First-principles data

Formula  Case  Method  Remark  Distance between the attacked Ta and the leaving O [Å]  Ta(attacked)–F(molecule) distance [Å]  Separation between the incoming molecule's F and the transferred H [Å]  d(O_leaving–H_transferred) [Å]
amorphous Ta2O5  reaction Ta-O + HF → Ta-F + H-O of one molecule with one Ta-O bond, at one 1.84 Å bond picked as typical, with the attacked Ta bonded to 6 O, and the leaving O to 2 Ta at an angle of 145° to the bond, with the molecule beside it, before it reacts  r²SCAN+rVV10  a learned potential made the glass  1.87  3.62  0.95  1.69